Computed values

Crystal	Space group	System	Functional	Remark	Result	experimental value
wurtzite-stannite CdCu₂SiSe₄	-	-	at 0 K, r²SCAN+rVV10	-	max. clamped EO coefficient rij 2.23 pm/V; clamped (n³r)_max 53.9 pm/V; maximum clamped n³r/ε (ε along the applied field) 5.05 pm/V	-
GaFe₇	P4/mmm	-	r²SCAN+rVV10	-	maximum magnetic moment on an individual atom 2.79 μB; saturation magnetic polarisation Js 2.21 T; Fermi-level spin polarization magnitude 37 %; FM stabilisation energy against the most favourable competing order 87 meV per magnetic atom	-
RuAu₂CuO₄	P2/m	-	r²SCAN+U	-	shear modulus 37 GPa; Young modulus 101 GPa	-
MgZn2Te3	Cc	-	r²SCAN+rVV10	-	magnetic moment per atom 0.00 Bohr magnetons per atom	-
Sc₃GeS₂	Immm	temperature: 300	self-consistent phonons (a learned potential corrected by r²SCAN, on DFT's structure as the potential relaxed it when warm)	-	lowest static phonon frequency in the supercell at 300 K (SCPH, r2SCAN-corrected potential) 51 cm-1; static ω of the softest cell-doubling phonon (T = 300 K, SCPH, r²SCAN-corrected ML potential) 84 cm-1; static-limit frequency of the softest q = 0 optical phonon at 300 K from SCPH with a machine-learned force field corrected to r²SCAN 134 cm-1; SCPH anharmonicity parameter σ at T = 300 K with quantum nuclear motion, using an interatomic potential corrected to the r2SCAN level 0.19; volume at 300 K from SCPH with an r2SCAN-corrected machine-learned potential 19.08 Å3/atom; SCPH phonon free energy at 300 K using a machine-learned potential corrected to r2SCAN 1.8 meV/atom	-
PdBaSi₃	I4mm	-	DFT-r2SCAN	-	spectral bandwidth of optical hyperbolicity 0.00 eV; chroma √(a*² + b*²) 3; L* 73; a* (redness/greenness) 1; CIELAB yellow-blue coordinate b* -3; minimum plasma energy over polarizations 3.64 eV	-
Fe3(P2O7)2	P21/c	-	r²SCAN+U	-	magnetic moment per atom 0.00 Bohr magnetons per atom	-
GdCo3ZnB	P6/mmm	(10-10) surface	DFT-r2SCAN	-	surface energy σ 1.96 J/m2	-
Sr₂CN₂Cl₂	C2/m	-	DFT-r2SCAN	-	κL along a at 300 K (BTE, r2SCAN) 4.74 W m⁻¹ K⁻¹; lattice thermal conductivity along the b axis at 300 K (BTE, r2SCAN) 4.40 W m⁻¹ K⁻¹; c-axis lattice thermal conductivity at 300 K from the Boltzmann transport equation with r2SCAN 3.53 W m⁻¹ K⁻¹; Λ at κ_cum/κL = 0.5 (r2SCAN phonon BTE, 300 K) 21.1 nm; isotopically pure average lattice thermal conductivity at 300 K (r2SCAN, BTE) 4.23 W m⁻¹ K⁻¹; 4ph scattering rate Γ_4ph normalised by the total rate for heat-carrying modes at 300 K (BTE with r2SCAN force constants) 12.4 %	-
In4Se	I4/m	-	DFT-HSE06	-	computed E_gap 0.00 eV	-
CoWSi	Pnma	-	DFT-r2SCAN	the magnetic order is undecided	magnetic moment per atom 0.00 Bohr magnetons per atom	-
Ga₂Mg₂SrN₄	P4/m	-	DFT-r2SCAN	-	crystallographic density Dx 4.78 g cm⁻³; decomposition energy ΔEd (compound minus competing phases) -31 meV/atom; cohesive energy (E_coh) 4.17 eV per atom	Ga2Mg2SrN4 (tetragonal, I4/m): density 4.77 g/cm³ (173 K, calculated from X-ray cell)
Ca5CuO6	C2/m	-	HSE06, on the structure from r²SCAN+U, of the electrons alone, at long wavelengths	-	double refraction 0.041; refractive index n 1.923	-
ordered MgSe₀.₂S₀.₈	I4/mmm	-	Boltzmann equation in r²SCAN	-	relative coherence contribution to the lattice thermal conductivity at 300 K (BTE, r2SCAN) 6.15 %; max-to-min anisotropy ratio of the phonon thermal conductivity at 300 K from r²SCAN BTE calculations 1.45; lattice thermal conductivity along the least conductive direction at 300 K (BTE, r2SCAN) 5.76 W m⁻¹ K⁻¹; mean fractional phonon linewidth at T = 300 K from r²SCAN Boltzmann transport calculations 2.12 %; average lattice thermal conductivity at 300 K (r2SCAN) 7.5 W m⁻¹ K⁻¹	-
ZnAgSr₃	P2₁/m	(101) surface plane	DFT-PBEsol	-	surface energy σ 0.48 J/m2	-
Rb2InGe4As7	Cm	-	DFT-HSE06	-	computed E_gap 0.84 eV	-